Mg3IrPt2In3 in P-62m by r²SCAN -> D(EF) 0.34 per eV per atom
tetragonal LaNi₂Zn₂ in I4/mmm, no. 139 by r²SCAN -> D(EF) 0.55 per eV per atom